First-principles data

DD-r2SCAN predicts that the Au–Na complex (Au_Si–Naᵢ) in diamond cubic silicon (Fd3̄m) (spin-polarized, total moment 1 μB at charge state +1 and 0 μB at charge state 0) (remark: the spin is unsure; from an extrapolated curve; such barriers missed their lab check, and real ones can be far lower) has a classical h⁺ capture barrier (CCD curve crossing, q_initial = 0) of 0.07 eV.

rev-vdW-DF2 predicts that the reaction SiH3CH3* → SiH2CH3* + H* on Si-terminated IrSi(011) (axes b < a < c) precovered with 2.5 CH2CHCH2 per nm² (surface cell area 1.57 nm²) (remark: not checked against measurements) has a reaction energy with each species adsorbed separately of -1.98 eV.